DFT results

According to ωB97M-V/SMD//B3LYP-D4, the aqueous cleavage of the Si-O bond of Si(OH)3-OAs(OH)2 (a cluster model of arsenic-doped oxide) by F⁻ with NH4⁺ (3 further explicit waters, etchant at 1 mol/L, its parts already together, associative path) (remark: this method missed its lab check) has an electronic energy of the reactant complex relative to the separated reactants of -69.8 kJ/mol, an electronic energy of the first transition state relative to the separated reactants (Si-F forms) of -44.5 kJ/mol, an electronic energy of the intermediate relative to the separated reactants (adduct) of -61.1 kJ/mol, an electronic energy of the second transition state relative to the separated reactants (Si-O breaks) of -29.6 kJ/mol and an electronic energy of the product complex relative to the separated reactants of -38.1 kJ/mol. According to ωB97M-V/SMD//B3LYP-D4, the aqueous cleavage of the Si-O bond of Si(OH)3-OSi(OSiH3)3 (a cluster model of SiO2) by H3PO4 (3 further explicit waters, etchant at 1 mol/L, associative path) (remark: this method missed its lab check) has an electronic energy of the reactant complex relative to the separated reactants of -62.4 kJ/mol, an electronic energy of the first transition state relative to the separated reactants (Si-O forms) of -28.3 kJ/mol, an electronic energy of the first intermediate relative to the separated reactants (adduct) of -29.3 kJ/mol, an electronic energy of the second transition state relative to the separated reactants (H transfer) of -14.4 kJ/mol, an electronic energy of the second intermediate relative to the separated reactants (adduct) of -21.2 kJ/mol and an electronic energy of the third transition state relative to the separated reactants (Si-O breaks) of -12.3 kJ/mol. At the ωB97M-V/SMD//B3LYP-D4 level, the aqueous cleavage of the Si-O bond of Si(OSiH3)2(SiH3)-OSiH3 (a cluster model of silicon's native oxide) by H3PO4 (3 further explicit waters, etchant at 1 mol/L, associative path) (remark: this method missed its lab check) shows an electronic energy of the reactant complex relative to the separated reactants of -37.3 kJ/mol, an electronic energy of the first transition state relative to the separated reactants (Si-O forms) of -11.0 kJ/mol, an electronic energy of the intermediate relative to the separated reactants (adduct) of -10.0 kJ/mol, an electronic energy of the second transition state relative to the separated reactants (Si-O breaks and H transfer) of 3.9 kJ/mol and an electronic energy of the product complex relative to the separated reactants of -42.1 kJ/mol. According to ωB97M-V/SMD//B3LYP-D4, the breaking of the W-O bond in a cluster model of WO3, WO2(OH)-OWO2OH, on reaction with H3PO4 in the aqueous phase (no further explicit waters, etchant at 1 mol/L, a path on which the metal first binds the new group) (remark: this method missed its lab check; includes the metal's uptake of water; the metal may hold too few waters; forms with a further bridge, which can be much lower, were left out) has an electronic energy of the reactant complex relative to the separated reactants of -58.7 kJ/mol, an electronic energy of the first transition state relative to the separated reactants (W-O forms) of -56.3 kJ/mol, an electronic energy of the first intermediate relative to the separated reactants (with the bond whole and a new group other than water on the metal) of -80.7 kJ/mol, an electronic energy of the second transition state relative to the separated reactants (W-O forms) of -68.0 kJ/mol, an electronic energy of the second intermediate relative to the separated reactants (with the bond whole and a new group other than water on the metal) of -79.9 kJ/mol and an electronic energy of the third transition state relative to the separated reactants (W-O breaks) of -52.1 kJ/mol. According to ωB97M-V/SMD//B3LYP-D4, the aqueous cleavage of the Zn-O bond of Zn(OH)(H2O)2-OIn(OH)2(H2O) (a cluster model of an oxide of In, Ga, Zn or Sn, such as IGZO or ITO) by HCl (3 further explicit waters, etchant at 1 mol/L, its parts already together, a path on which the metal first binds the new group) (remark: this method missed its lab check; includes the metal's uptake of water; the metal may hold too few waters; forms with a further bridge, which can be much lower, were left out) has an electronic energy of the reactant complex relative to the separated reactants of -141.2 kJ/mol, an electronic energy of the intermediate relative to the separated reactants (with the bond whole and a new group other than water on the metal) of -169.4 kJ/mol and an electronic energy of the second transition state relative to the separated reactants (Zn-O forms and Zn-O breaks) of -124.2 kJ/mol. According to ωB97M-V/SMD//B3LYP-D4, cleavage of Ge–O in Ge(GeH3)2(OH)–OGeH3 by HF (aq.), native Ge oxide cluster model (3 further explicit waters, etchant at 1 mol/L, associative path) (remark: this method missed its lab check) has an electronic energy of the reactant complex relative to the separated reactants of -42.0 kJ/mol, an electronic energy of the first transition state relative to the separated reactants (Ge-F forms and H transfer) of -1.4 kJ/mol, an electronic energy of the intermediate relative to the separated reactants (adduct) of -51.3 kJ/mol, an electronic energy of the second transition state relative to the separated reactants (Ge-O breaks) of -44.2 kJ/mol and an electronic energy of the product complex relative to the separated reactants of -55.3 kJ/mol. According to ωB97M-V/SMD//B3LYP-D4, the Hf–N hydrolysis step in wet etching of surface-oxidized hafnium nitride by pure water (Hf(OH)3-NH2 cluster) (3 further explicit waters, in pure water, hydrolysis) (remark: this method missed its lab check; includes the metal's uptake of water; the metal may hold too few waters) has an electronic energy of the reactant complex relative to the separated reactants of -178.4 kJ/mol, an electronic energy of the transition state relative to the separated reactants (Hf-N breaks) of -137.9 kJ/mol and an electronic energy of the product complex relative to the separated reactants of -170.6 kJ/mol. According to ωB97M-V/SMD//B3LYP-D4, the aqueous cleavage of the Ge-Si bond of GeH(SiH3)2-SiH3 (a cluster model of SiGe) by OH⁻ with N(CH3)4⁺ (3 further explicit waters, etchant at 1 mol/L, its parts already together, direct path with no adduct) (remark: this method missed its lab check) has an electronic energy of the reactant complex relative to the separated reactants of -29.9 kJ/mol, an electronic energy of the first transition state relative to the separated reactants (Ge-O forms, Ge-Si breaks and H transfer) of 58.1 kJ/mol, an electronic energy of the intermediate relative to the separated reactants (with the bond broken and a new group on the center) of 46.2 kJ/mol, an electronic energy of the second transition state relative to the separated reactants (H transfer) of 69.5 kJ/mol and an electronic energy of the product complex relative to the separated reactants of -19.5 kJ/mol. At the ωB97M-V/SMD//B3LYP-D4 level, the HF/H3PO4-driven aqueous cleavage of the Si-N bond in the SiO_xN_y model cluster Si(OSiH3)2(NH2)-NHSiH3 (3 further explicit waters, etchant at 1 mol/L, its parts already together, associative path) (remark: this method missed its lab check) shows an electronic energy of the reactant complex relative to the separated reactants of -65.4 kJ/mol, an electronic energy of the first transition state relative to the separated reactants (Si-O forms) of -64.6 kJ/mol, an electronic energy of the first intermediate relative to the separated reactants (adduct) of -102.9 kJ/mol, an electronic energy of the second transition state relative to the separated reactants (2 H transfers) of -70.4 kJ/mol, an electronic energy of the second intermediate relative to the separated reactants (adduct) of -105.3 kJ/mol and an electronic energy of the third transition state relative to the separated reactants (Si-F forms and H transfer) of -79.4 kJ/mol. At the ωB97M-V/SMD//B3LYP-D4 level, the aqueous cleavage of the Al-O bond of Al(OH)F(H2O)-OAl(OH)2(H2O) (a cluster model of Al2O3) by H3PO4 (3 further explicit waters, etchant at 1 mol/L, a path on which the metal first binds the new group) (remark: this method missed its lab check; includes the metal's uptake of water; the metal may hold too few waters; forms with a further bridge, which can be much lower, were left out) shows an electronic energy of the reactant complex relative to the separated reactants of -148.9 kJ/mol, an electronic energy of the first transition state relative to the separated reactants (Al-O forms) of -119.1 kJ/mol, an electronic energy of the intermediate relative to the separated reactants (with the bond whole and a new group other than water on the metal) of -175.2 kJ/mol, an electronic energy of the second transition state relative to the separated reactants (Al-O breaks) of -115.6 kJ/mol and an electronic energy of the product complex relative to the separated reactants of -162.6 kJ/mol. According to ωB97M-V/SMD//B3LYP-D4, the SiF3-SiH(SiH3)2 + HO2⁻ reaction in water (Si–Si bond oxidation, silicon cluster model) (3 further explicit waters, etchant at 1 mol/L, multistep oxidation) (remark: this method missed its lab check) has an electronic energy of the reactant complex relative to the separated reactants of -37.1 kJ/mol, an electronic energy of the intermediate relative to the separated reactants (adduct) of -126.3 kJ/mol, an electronic energy of the second transition state relative to the separated reactants (Si-O forms, Si-Si breaks, O-O breaks and H transfer) of -77.9 kJ/mol and an electronic energy of the product complex relative to the separated reactants of -659.3 kJ/mol. According to ωB97M-V/SMD//B3LYP-D4, Si–H oxidation in SiH(SiH3)F–H (Si cluster model) by CH3CO3H(aq) (3 further explicit waters, etchant at 1 mol/L, multistep oxidation) (remark: this method missed its lab check) has an electronic energy of the reactant complex relative to the separated reactants of -29.6 kJ/mol, an electronic energy of the first transition state relative to the separated reactants (Si-O forms and H transfer) of -10.0 kJ/mol, an electronic energy of the intermediate relative to the separated reactants (adduct) of -15.6 kJ/mol, an electronic energy of the second transition state relative to the separated reactants (H-O forms, Si-H breaks, O-O breaks and H transfer) of 41.0 kJ/mol and an electronic energy of the product complex relative to the separated reactants of -486.1 kJ/mol. At the ωB97M-V/SMD//B3LYP-D4 level, the aqueous cleavage of the Sn-O bond of Sn(OH)3-OGa(OH)2(H2O) (a cluster model of an oxide of In, Ga, Zn or Sn, such as IGZO or ITO) by oxalic acid (3 further explicit waters, etchant at 1 mol/L, a path on which the metal first binds the new group) (remark: this method missed its lab check; includes the metal's uptake of water; the metal may hold too few waters; forms with a further bridge, which can be much lower, were left out) shows an electronic energy of the reactant complex relative to the separated reactants of -168.9 kJ/mol, an electronic energy of the first transition state relative to the separated reactants (Sn-O forms) of -145.7 kJ/mol, an electronic energy of the second transition state relative to the separated reactants (Sn-O forms) of -160.8 kJ/mol, an electronic energy of the second intermediate relative to the separated reactants (with the bond whole and a new group other than water on the metal) of -221.8 kJ/mol and an electronic energy of the product complex relative to the separated reactants of -195.6 kJ/mol.